- Al_Ga or Al_In at the In₀.₅Ga₀.₅P/GaAs(001) interface, 2D concentration of 1.56×10¹⁴ atoms per cm²: HSE06 substitutional impurity energy on the gallium site in the bulk region of GaAs, referenced to the principal interface site 0.10 eV, energy on the In site in the first atomic layer of In₀.₅Ga₀.₅P relative to the main interface site 0.01 eV, energy on the Ga site in the first atomic layer of In₀.₅Ga₀.₅P relative to the main interface site 0.00 eV, substitutional impurity energy on the gallium site in the bulk region of In₀.₅Ga₀.₅P, referenced to the principal interface site -0.07 eV
- Cu in an interfacial interstitial site of the Si₀.₇₅Ge₀.₂₅/Si(001) heterostructure, 2D concentration of 1.69×10¹⁴ atoms per cm²: r²SCAN (remark: the alloy is an ordered stand-in) relative energy of an interstitial in bulk silicon (main interface site as zero) 0.03 eV, energy at an interstitial site in the interface with respect to the main interfacial site 0.00 eV, energy of an interstitial in bulk Si₀.₇₅Ge₀.₂₅ relative to the main interface site 0.08 eV
- Sn-for-Si substitution at the TiSi₂(311)/Si(111) interface, TiSi₂ in the C54 phase, 2D concentration of 1.3×10¹⁴ atoms per cm²: HSE06 (remark: the contact is strongly strained; an idealized interface; the same calculation in r2SCAN failed its lab check) energy on the substitutional site in the interior of Si relative to the main interface site 0.48 eV, site energy when replacing a host atom in the third silicon atomic layer, with the main interface site taken as zero 0.28 eV, ΔE (substituting for Si in Si atomic layer 2, relative to the main interface site) 0.02 eV, substitutional impurity energy in the first atomic plane of silicon, referenced to the principal interfacial site 0.00 eV, energy difference between X_Si in bulk TiSi₂ (C54) and the impurity at the main interface site (bulk minus interface) 0.82 eV
- Y_Ti at the Ti(0001)/4H-SiC(0001) interface, 2D concentration of 3.05×10¹⁴ atoms per cm²: HSE06 (remark: the contact is strongly strained; an idealized interface; the same calculation in r2SCAN failed its lab check on Si and Ge) substitutional impurity energy in the first atomic plane of titanium, referenced to the principal interfacial site 0.02 eV, ΔE (substituting for Ti in Ti atomic layer 2, relative to the main interface site) 0.00 eV, energy on the substitutional site in the interior of Ti relative to the main interface site -0.14 eV
- Cl_i at the NiGe(001)/Ge(001) interface, 2D concentration of 1.03×10¹⁴ atoms per cm²: HSE06 (remark: another sort of site lies lower; the contact is strongly strained; an idealized interface; the same calculation in r2SCAN failed its lab check) relative energy of an interstitial in bulk germanium (main interface site as zero) 2.49 eV, energy at an interstitial site in the interface with respect to the main interfacial site 0.00 eV, substitutional impurity energy in the first atomic plane of germanium, referenced to the principal interfacial site -0.07 eV, energy of an interstitial in bulk NiGe relative to the main interface site 3.65 eV
- interstitial F at the C49-TiSi₂(021)/Si(110) interface, 2D concentration of 1.19×10¹⁴ atoms per cm²: r²SCAN (remark: another sort of site lies lower; the contact is strongly strained; an idealized interface; this method failed its lab check) relative energy of an interstitial in bulk silicon (main interface site as zero) 2.42 eV, energy at an interstitial site in the interface with respect to the main interfacial site 0.00 eV, E_bulk − E_interface for a substitutional dopant on the Si site of C49-TiSi₂, with E_interface taken at the main interface site 2.65 eV, ΔE for the interstitial in bulk C49-TiSi₂ vs. the main interface site 3.69 eV
- H_i at the SiO₂/4H-SiC(0001) interface, 2D concentration of 1.74×10¹⁴ atoms per cm²: r²SCAN (remark: energies inside the oxide are probably several eV too high; an idealized interface; this method failed its lab check) E(interstitial, bulk 4H-SiC) − E(main interface site) 0.97 eV, energy at an interstitial site in the interface with respect to the main interfacial site 0.00 eV, energy of an interstitial in bulk SiO₂ relative to the main interface site 0.25 eV
- Te_Si substitutional impurity at the Ti₅Si₃(10-11)∥Si(001) interface, 2D concentration of 1.69×10¹⁴ atoms per cm²: r²SCAN (remark: the contact is strongly strained; a lone dopant may differ; an idealized interface; this method failed its lab check) substitutional impurity energy on the silicon site in the bulk region of Ti₅Si₃, referenced to the principal interface site 0.38 eV